| compound | space group | functional | static εr |
|---|---|---|---|
| MgBaH2O2At2 | #8 | PBEsol | 9.4 |
| Zr2CN4 | P-3m1 | PBEsol | 18.8 |